With r2SCAN+rVV10, we obtain for At1 Br7 Pb4 (P3m1) a formation energy of -0.96 eV per atom. With DFT-r2SCAN, we obtain for Au7 Ba1 Cu5 (Imm2) a formation energy of -0.18 eV per atom.